| Formula | Case | Functional | Shortest bond from adsorbate Ti to surface W [Å] |
|---|---|---|---|
| TiF$_4$ adsorbed on the bare (110) facet of W | coverage 0.88 per nm², intact | rev-vdW-DF2 | 2.64 |